DFT results

| formula | symmetry | case | functional | remark | result |
|---|---|---|---|---|---|
| tetragonal HfZrIr4Zn2 | P4/mmm, tetragonal | Sc incorporated on the Zr sublattice, 1 of 4 replaced | HSE06 hybrid DFT | doubtful | density of states within about 0.4 eV of the Fermi level 0.124 states/eV per atom |
| cubic perovskite BaMoO3 | Pm-3m | Cd substituting for Mo, 1 in 8 | HSE06 hybrid DFT | - | density of states within about 0.4 eV of the Fermi level 0.294 states/eV per atom |
| tetragonal La2Ir4Sn3Ge | P-4m2, tetragonal | neutral H interstitial, 30-atom supercell | DFT (PBEsol) | - | density of states within about 0.4 eV of the Fermi level 0.514 states/eV per atom |
| Sc4AsS2 | P21/m | Ge substituting for As, 1 in 4 | r2SCAN meta-GGA | - | density of states within about 0.4 eV of the Fermi level 0.562 states/eV per atom |
| tetragonal LaCoBC | P4/nmm, tetragonal | - | DFT (PBEsol) | - | density of states within about 0.4 eV of the Fermi level 0.938 states/eV per atom; spin polarisation near the Fermi level -25.10 %; largest spin moment on one atom 0.372 μB |
| TaW3S8 | Imm2 | Cl substituting for S (site 4 of 4), 1 in 16 | HSE06+D3(BJ) | - | density of states within about 0.4 eV of the Fermi level 0.128 states/eV per atom |
| LaRuSn3 | I4mm | Zn substituting for Sn (6-fold site), 1 in 15 | rev-vdW-DF2 | - | density of states within about 0.4 eV of the Fermi level 0.477 states/eV per atom |
| tetragonal Sc12In3Sn | P4/mmm, tetragonal | Pb incorporated on the In sublattice (site 1 of 2), 1 of 6 replaced | HSE06 hybrid DFT | doubtful: the average over energy may be far from the value at the Fermi level itself, and can even change the other way | density of states within about 0.4 eV of the Fermi level 1.274 states/eV per atom |
| rhombohedral La8P3NTe4 | R-3m, rhombohedral | neutral Te self-interstitial, 32-atom supercell | DFT (PBEsol) | - | density of states within about 0.4 eV of the Fermi level 0.313 states/eV per atom |
| La3Pt4Ge2 | C2/m | neutral La vacancy (site 2 of 2), 27-atom cell | BLYP | - | density of states within about 0.4 eV of the Fermi level 0.677 states/eV per atom |
| PdTe2 | P-3m1 | S substituting for Te, 1 in 36 | DFT-LDA | - | density of states within about 0.4 eV of the Fermi level 0.499 states/eV per atom |
| trigonal TaSi2 | P3212, trigonal | Lu incorporated on the Ta sublattice, 1 of 9 replaced | r2SCAN meta-GGA | - | density of states within about 0.4 eV of the Fermi level 0.252 states/eV per atom |
| tetragonal Zr2RuGe2 | P4/mbm, tetragonal | neutral Ru monovacancy, 30-atom supercell | r2SCAN meta-GGA | - | density of states within about 0.4 eV of the Fermi level 0.380 states/eV per atom |
| hexagonal Zr6RhAl2 | P-62m, hexagonal | Si incorporated on the Al sublattice, 1 of 6 replaced | DFT (PBEsol) | - | density of states within about 0.4 eV of the Fermi level 0.986 states/eV per atom |
| dhcp FeH | P63/mmc, hexagonal | Co incorporated on the Fe sublattice (site 1 of 2), with 25% cobalt | DFT (PBEsol) | - | density of states within about 0.4 eV of the Fermi level 0.520 states/eV per atom; spin polarisation near the Fermi level -26.28 %; net spin moment of the cell 7.063 μB; largest spin moment on one atom 2.107 μB |
| monoclinic FeRuRh8Ni2 | Cm, monoclinic | - | r2SCAN meta-GGA | - | density of states within about 0.4 eV of the Fermi level 1.205 states/eV per atom; spin polarisation near the Fermi level -0.46 %; largest spin moment on one atom 3.330 μB; energy of mixing from RuRh4Ni and FeRh4Ni in the Amm2 structure -5.739 meV/atom |
| hexagonal V3Pd4 | P6/mmm, hexagonal | neutral O interstitial, 28-atom supercell | BEEF-vdW | - | density of states within about 0.4 eV of the Fermi level 0.841 states/eV per atom |
| cubic LaScZn4 | F-43m, cubic | - | DFT (PBEsol) | - | density of states within about 0.4 eV of the Fermi level 0.705 states/eV per atom |
| cubic MnRhCoGe | F-43m, cubic | Ga incorporated on the Co sublattice, with 25% gallium | HSE06 hybrid DFT | - | density of states within about 0.4 eV of the Fermi level 0.264 states/eV per atom; spin polarisation near the Fermi level 31.59 %; net spin moment of the cell 21.62 μB; largest spin moment on one atom 4.039 μB |
| Rh2NiAl4 | R-3m | neutral Ni interstitial, 28-atom cell | r²SCAN+rVV10 | - | density of states within about 0.4 eV of the Fermi level 0.308 states/eV per atom |
| tetragonal In4Ga3AlSe8 | P-42m, tetragonal | - | r2SCAN meta-GGA | - | density of states within about 0.4 eV of the Fermi level 0.118 states/eV per atom |
| PtPd2Te4Se2 | Cm | Cl substituting for Se (next to 3 Pd), 1 in 6 | TM | doubtful: the average over energy may be far from the value at the Fermi level itself, and can even change the other way | density of states within about 0.4 eV of the Fermi level 0.404 states/eV per atom |
| orthorhombic Mo4Co3 | Cmmm, orthorhombic | neutral C interstitial, 28-atom supercell | r²SCAN+rVV10 | - | density of states within about 0.4 eV of the Fermi level 0.892 states/eV per atom |
| cubic NbMnRuIr | F-43m, cubic | neutral Ir-on-Ru antisite, 32-atom supercell | DFT (PBEsol) | - | density of states within about 0.4 eV of the Fermi level 0.499 states/eV per atom; spin polarisation near the Fermi level 7.76 %; net spin moment of the cell 38.2 μB; largest spin moment on one atom 3.708 μB |
| Pt9Pd2Au | P4/mmm | neutral Pd-on-Pt antisite (site 1 of 4), 24-atom cell | DFT (PBEsol) | - | density of states within about 0.4 eV of the Fermi level 1.470 states/eV per atom |
| orthorhombic WNiGe | Pnma, orthorhombic | - | HSE06 hybrid DFT | - | density of states within about 0.4 eV of the Fermi level 0.287 states/eV per atom |
| rock salt ZrN | - | C incorporated on the N sublattice, 1 of 16 replaced | DFT-LDA | - | density of states within about 0.4 eV of the Fermi level 0.315 states/eV per atom |
| cubic CrAl7 | Fm-3m, cubic | neutral Al-on-Cr antisite, 32-atom supercell | HSE06 hybrid DFT | - | density of states within about 0.4 eV of the Fermi level 0.313 states/eV per atom; spin polarisation near the Fermi level -5.97 %; net spin moment of the cell 12.01 μB; largest spin moment on one atom 3.700 μB |
| Ru6ZnSi5 | C2/m | Pb substituting for Si (site 1 of 3), 1 in 10 | HSE06 hybrid DFT | - | density of states within about 0.4 eV of the Fermi level 0.184 states/eV per atom |
| Ru4Ir | R-3m | Pt substituting for Ir, 1 in 7 | r²SCAN+SOC | - | density of states within about 0.4 eV of the Fermi level 0.975 states/eV per atom |
| tetragonal Ru3RhAl4 | P4/mmm, tetragonal | - | WC | doubtful | density of states within about 0.4 eV of the Fermi level 0.581 states/eV per atom |
| trigonal HfTaN2 | P-3m1, trigonal | Zr incorporated on the Hf sublattice, 1 of 9 replaced | HSE06 hybrid DFT | - | density of states within about 0.4 eV of the Fermi level 0.334 states/eV per atom |